[DFT-r2SCAN] Si substituting for Ti at the Σ3 (112)[1-10] symmetric tilt grain boundary in rock-salt TiN, substituted for the most compressed Ti atom, one solute atom per 0.88 nm² of grain boundary (remark: not checked against measurements): E_seg relative to a substitutional site in bulk TiN (negative if bound) = -0.50 eV